At the DD-PBE0 on HSE06 geometries level, the Ti(Si)-Mg(Si) complex in 4H-SiC (4H polytype, charge 0, spin 1, on the quasi-cubic site of Si and the quasi-cubic site of Si, about C1 symmetry, nucleus: C with 3 Si at 1.83 to 1.85 Å and 1 Mg at 2.12 Å, 3.43 Å from the atom with the most spin) (remark: the ground state is unsure) shows an isotropic ¹³C hyperfine coupling a of 12.5 MHz, an axial ¹³C hyperfine coupling b (A∥ = a + 2b) of 12.1 MHz and a net spin on the atom (in its Voronoi cell) of 0.253 electrons.